First-principles data

In6AlP7 (Cm, No. 8), point defect V_In^{0} (site 3 of 3), 28-atom cell, from the pure elements
functional: AM05
remark: doubtful: it includes the strain energy of another functional's geometry
defect formation energy: 4.19 eV